added chlorine atom in amorphous Ta₄N₅, in one cell, at the highest saddle of the easiest endless path, with nearby atoms Ta 2.36, N 2.38, N 2.43, N 2.52, N 2.52, Ta 2.58, Ta 2.63, Ta 2.99 Å away / r²SCAN (remark: a learned potential made the glass; no mode is imaginary here, as the unstable one also moves the host) / lowest of the three Cl vibrational frequencies with host atoms fixed: 86 1/cm / intermediate of the three vibrational eigenfrequencies of the Cl atom in a static host: 306 1/cm / highest of the three normal-mode frequencies of chlorine in a rigid host: 421 1/cm
added chlorine atom in amorphous Ti₃₇Al₂₇C₃₆, in one cell, at the highest saddle of the easiest endless path, with nearby atoms Al 2.22, Al 2.26, Ti 2.35, Al 2.54 Å away / r²SCAN (remark: a learned potential made the glass; no mode is imaginary here, as the unstable one also moves the host) / lowest of the three Cl vibrational frequencies with host atoms fixed: 182 1/cm / intermediate of the three vibrational eigenfrequencies of the Cl atom in a static host: 248 1/cm / highest of the three normal-mode frequencies of chlorine in a rigid host: 293 1/cm
added chlorine atom in amorphous Ti₄₂Si₈N₅₀, single cell, lowest-energy site, Ti neighbors at 2.44, 2.55, 2.62 and 2.75 Å / r²SCAN (remark: a most stable site has a host atom moved to another place, and a lower one may have been missed; a learned potential made the glass) / lowest of the three Cl vibrational frequencies with host atoms fixed: 152 1/cm / intermediate of the three vibrational eigenfrequencies of the Cl atom in a static host: 243 1/cm / highest of the three normal-mode frequencies of chlorine in a rigid host: 311 1/cm
added chlorine atom in amorphous WN, in one cell, at the most stable site, with nearby atoms W 2.40, W 2.40, N 2.52, N 2.68, W 3.05 Å away / r²SCAN (remark: a most stable site has a host atom moved to another place, and a lower one may have been missed; a learned potential made the glass) / lowest of the three Cl vibrational frequencies with host atoms fixed: 173 1/cm / intermediate of the three vibrational eigenfrequencies of the Cl atom in a static host: 261 1/cm / highest of the three normal-mode frequencies of chlorine in a rigid host: 401 1/cm
an extra Cl atom in amorphous Ta36Si14N50, in one cell, at the most stable site, with nearby atoms Ta 2.62, Ta 2.82, Si 2.86, N 2.87, N 2.89, N 2.90, Ta 2.95, Ta 2.97, Ta 3.25 Å away / r²SCAN (remark: a most stable site has a host atom moved to another place, and a lower one may have been missed; a learned potential made the glass) / lowest of the three Cl vibrational frequencies with host atoms fixed: 158 1/cm / intermediate of the three vibrational eigenfrequencies of the Cl atom in a static host: 192 1/cm / highest of the three normal-mode frequencies of chlorine in a rigid host: 231 1/cm
added chlorine atom in amorphous TaN, in one cell, at the most stable site, with nearby atoms Ta 2.37, Ta 2.46, Ta 2.55, N 2.64, N 2.68 Å away / r²SCAN (remark: a most stable site has a host atom moved to another place, and a lower one may have been missed; a learned potential made the glass) / lowest of the three Cl vibrational frequencies with host atoms fixed: 264 1/cm / intermediate of the three vibrational eigenfrequencies of the Cl atom in a static host: 296 1/cm / highest of the three normal-mode frequencies of chlorine in a rigid host: 398 1/cm
Cl at a subsurface interstitial site of Ru(0001), Cl: 1.7 at./nm², strongest-binding site 2.15–4.3 Å deep / rev-vdW-DF2 (remark: metastable, as a structure with a displaced host atom lies over 1 eV lower) / lowest of the three vibrational frequencies of Cl (host atoms fixed): 413 1/cm / Cl vib. freq. (fixed host, 2nd highest of 3 modes): 415 1/cm / highest of the three Cl normal-mode frequencies in a rigid host: 533 1/cm